Calculated properties

Crystal, System, Theory, Remark, Result
amorphous SiO2 with 4.1 OH/nm², "methoxo(methyl)bis(methylcyclopentadienyl)hafnium adsorbed on a full inhibitor layer of butylphosphonic acid (bound by BuPO3H2 + OH* → PC4H10O3* + H2O; 3.4 per nm²), less one molecule per cell,, A = 1.45 nm² per cell", transition-state theory on HSE06-D3(BJ)//r2SCAN+rVV10, not checked against measurements; a better pose may have been missed; one patch of a glass that a learned potential made; the slab has a lower form; with estimated vibrations, Arrhenius parameter E_a of molecular desorption at 250 °C 0.88 eV; log10 k_des (k_des in s⁻¹) for desorption of the intact molecule at 150 °C 8.2; log10 k_des (k_des in s⁻¹) for desorption of the intact molecule at 250 °C 10.3; log10 k_des (k_des in s⁻¹) for desorption of the intact molecule at 350 °C 11.6
clean W(110) surface, "(cyclopentadienyl)tris(dimethylamido)hafnium adsorbed on a full inhibitor layer of thiophene (bound by thiophene → C4H4S*; 2.7 per nm²), A = 1.48 nm² per cell", transition-state theory on r2SCAN+rVV10, not checked against measurements; with estimated vibrations, Arrhenius parameter E_a of molecular desorption at 250 °C 0.92 eV; log10 of the frequency factor for molecular desorption in s⁻¹ at 250 °C 19.1; log10 k_des (k_des in s⁻¹) for desorption of the intact molecule at 150 °C 8.1; log10 k_des (k_des in s⁻¹) for desorption of the intact molecule at 250 °C 10.3; log10 k_des (k_des in s⁻¹) for desorption of the intact molecule at 350 °C 11.7
amorphous Al2O3 with 7.2 OH/nm², "tetrakis(dimethylamido)hafnium adsorbed on a full inhibitor layer of (dimethylamino)trimethylsilane (bound by SiMe3(NMe2) + H* → SiC3H9* + C2H7N; 2.7 per nm²), less one molecule per cell,, A = 1.11 nm² per cell", transition-state theory on rev-vdW-DF2//r2SCAN+rVV10, not checked against measurements; one patch of a glass that a learned potential made; the slab has a lower form; with estimated vibrations, Arrhenius parameter E_a of molecular desorption at 250 °C 0.80 eV; log10 k_des (k_des in s⁻¹) for desorption of the intact molecule at 150 °C 9.6; log10 k_des (k_des in s⁻¹) for desorption of the intact molecule at 250 °C 11.4; log10 k_des (k_des in s⁻¹) for desorption of the intact molecule at 350 °C 12.6
bare (100) face of TiN, "WF6 adsorbed on a full inhibitor layer of bis(dimethylamino)dimethylsilane (bound by SiMe2(NMe2)2 → SiC4H12N* + C2H6N*; 1.1 per nm²), less one molecule per cell,, A = 1.78 nm² per cell", transition-state theory on optB88-vdW//r2SCAN+rVV10, not checked against measurements; its electronic state is in doubt; with estimated vibrations, Arrhenius parameter E_a of molecular desorption at 400 °C 3.47 eV; log10 k_des (k_des in s⁻¹) for desorption of the intact molecule at 250 °C -15.5; log10 k_des (k_des in s⁻¹) for desorption of the intact molecule at 400 °C -8.1; log10 k_des (k_des in s⁻¹) for desorption of the intact molecule at 550 °C -3.4
bare Ru(0001), "tetrakis(dimethylamido)hafnium adsorbed on a full inhibitor layer of butylamine (bound by BuNH2 → C4H10N* + ½ H2; 2.5 per nm²), less one molecule per cell,, 1.57 nm² cell", transition-state theory on rev-vdW-DF2//r2SCAN+rVV10, not checked against measurements; with estimated vibrations, Arrhenius parameter E_a of molecular desorption at 250 °C 1.38 eV; log10 k_des (k_des in s⁻¹) for desorption of the intact molecule at 150 °C 7.1; log10 k_des (k_des in s⁻¹) for desorption of the intact molecule at 250 °C 10.3; log10 k_des (k_des in s⁻¹) for desorption of the intact molecule at 350 °C 12.4
amorphous Ta2O5 with 4.7 OH per nm², "tetrakis(dimethylamido)hafnium adsorbed on a full inhibitor layer of aniline (bound by aniline + OH* → C6H6N* + H2O; 3.9 per nm²), 1.27 nm² cell", transition-state theory on ωB97M-V//r2SCAN+rVV10, not checked against measurements; one patch of a glass that a learned potential made; the slab has a lower form; with estimated vibrations, Arrhenius parameter E_a of molecular desorption at 250 °C 0.76 eV; log10 k_des (k_des in s⁻¹) for desorption of the intact molecule at 150 °C 10.0; log10 k_des (k_des in s⁻¹) for desorption of the intact molecule at 250 °C 11.8; log10 k_des (k_des in s⁻¹) for desorption of the intact molecule at 350 °C 13.0
amorphous HfO2 with 6.7 OH per nm², "(cyclopentadienyl)tris(dimethylamido)hafnium adsorbed on a full inhibitor layer of trichloro(propyl)silane (bound by Si(nPr)Cl3 + H* → SiC3H7Cl2* + HCl; 2.5 per nm²), 1.19 nm² cell", transition-state theory on HSE06-D3(BJ)//r2SCAN+rVV10, not checked against measurements; one patch of a glass that a learned potential made; with estimated vibrations, Arrhenius parameter E_a of molecular desorption at 250 °C 0.78 eV; log10 k_des (k_des in s⁻¹) for desorption of the intact molecule at 150 °C 9.8; log10 k_des (k_des in s⁻¹) for desorption of the intact molecule at 250 °C 11.6; log10 k_des (k_des in s⁻¹) for desorption of the intact molecule at 350 °C 12.8
a-Si3N4 surface bearing 4.3 NH2 groups and 4.3 NH groups per nm², "bis(ethylcyclopentadienyl)ruthenium adsorbed on a full inhibitor layer of dichlorodimethylsilane (bound by SiMe2Cl2 + H* → SiC2H6Cl* + HCl; 2.6 per nm²), less one molecule per cell,, A = 1.16 nm² per cell", transition-state theory on optB88-vdW//r2SCAN+rVV10, not checked against measurements; one patch of a glass that a learned potential made; the slab has a lower form; with estimated vibrations, Arrhenius parameter E_a of molecular desorption at 250 °C 1.03 eV; log10 k_des (k_des in s⁻¹) for desorption of the intact molecule at 150 °C 6.0; log10 k_des (k_des in s⁻¹) for desorption of the intact molecule at 250 °C 8.3; log10 k_des (k_des in s⁻¹) for desorption of the intact molecule at 350 °C 9.9